- bare Ir(111) surface, ordered monolayer of the phosphonic acid C18H39O3P (R-PO(OH)2 → RPO3* + H2, R = octadecyl), 1-molecule cell, 5.24 molecules/nm²: rev-vdW-DF2 (remark: this kind of calculation missed its lab check; such changes were mostly too negative) work function change upon coating -2.06 eV